First-principles data

With transition-state theory on optB88-vdW//r²SCAN+rVV10, we obtain for the reaction Hf(OtBu)4 → Hf(OtBu)3* + OtBu* (Hf(OtBu)4 = tetrakis(tert-butoxo)hafnium) at a full inhibitor layer of butanal (bound by butanal → C4H7O* + ½ H2; 3.8 per nm²), less one molecule per cell, on bare Ru(0001) surface (1.57 nm² supercell, gas pressure 10 Pa) (remark: not checked against measurements; an unconfirmed saddle; the inhibitors move aside, over an unknown barrier; the product can fall back, so it assumes a further step that takes 1 s; with estimated vibrations) a lg(r_net / s⁻¹) per site, competing pathways excluded, T = 150 °C of -16.9, a lg(r_net / s⁻¹) per site, competing pathways excluded, T = 250 °C of -14.1 and a lg(r_net / s⁻¹) per site, competing pathways excluded, T = 350 °C of -12.8. Calculations on an O atom (bonded to 1 Ga and 2 Zn; 3.34 Å from the defect) at an O vacancy holding two H (charge +2; as one H on metal and a hydroxyl; the missing O was bonded to 2 Ga and 2 Zn; nearest metals Ga at 1.8 Å, Ga at 1.9 Å, Zn at 2.6 Å, Zn at 3.4 Å and Zn at 3.6 Å) in low-density non-crystalline InGaZnO4 (mass density 5.24 g/cm³) with DFT (r2SCAN) (remark: not checked against measurements; a learned potential made the glass; includes a lasting rearrangement of the glass; without the cell's charged background, about 0.2 eV higher per unit of positive charge; with the core hole its sign may differ) yield an initial-state O 1s core-level shift (CLS) from the mean O binding energy in the defect-free film of -0.47 eV and an initial-state O 1s core-level binding energy shift relative to the same atom in the defect-free structure of 0.04 eV. Calculations on an inhibitor layer of (diethylamino)trimethylsilane (bound by SiMe3(NEt2) + H* → SiC3H9* + C4H11N) on a-SiO2 (4.1 OH/nm²) (surface cell area 1.45 nm²) with r²SCAN+rVV10 (remark: this method missed its lab check on layers' densities and losses; one patch of a glass that a learned potential made; the slab has a lower form) yield a saturation density of molecules, until sites are exhausted or further molecules bind over 0.5 eV more weakly than the first of 2.8 molecules per nm². Calculations on the reaction Ti(N(CH3)2)2Cl2* → Ti(N(CH3)2)Cl2* + N(CH3)2* on Al-terminated Al3Ti(110) with r²SCAN+rVV10//rev-vdW-DF2 (remark: this method puts whole depositions too far uphill) yield a reaction energy at infinite separation of the adsorbed species of -0.13 eV. With TASK, we obtain for an O vacancy–N complex near the amorphous Al2O3/bixbyite In2O3(001) interface (in bixbyite In2O3, 4.7 Å from interface 1) (remark: one site in one model; shallow levels aren't counted) a stable charge state with the Fermi level at the valence band maximum of bixbyite In2O3 of 3 e and a net charge of the most stable defect state when E_F coincides with E_C of bixbyite In2O3 of -1 e. Calculations on an O atom (bonded to 4 In; 2.66 Å from the defect) at an O vacancy (charge +2; the missing O was bonded to 3 In; nearest metals In at 2.2 Å, In at 2.3 Å, In at 2.3 Å, In at 3.6 Å and In at 3.6 Å) in amorphous In-Ga-O with In:Ga = 3:1 with HSE06 on r²SCAN geometries (remark: such values missed their lab check; a learned potential made the glass; the sign means little, as η is near 1) yield a ¹⁷O C_Q of 2.81 MHz. Calculations on a free-standing 1.06 nm diameter [100] nanowire of Ag (Fm-3m) (21 atoms per repeat) with PBEsol on rescaled r²SCAN geometries (remark: this method missed its lab check on elements' work functions) yield a work function of 4.22 eV. Calculations on the ligand transfer F* + TiCl4 → Cl* + TiFCl3, which hands Cl to a top Al atom (originally bonded to 3 O and 3 F) on fluorinated α-Al2O3(0001) with 15.3 F/nm² (1.37 nm² supercell) with r²SCAN+rVV10 (remark: a surface atom is also pulled from its site; the product has a lower form) yield a zero-point contribution to the reaction energy with reactants and products both at infinite separation of -0.01 eV.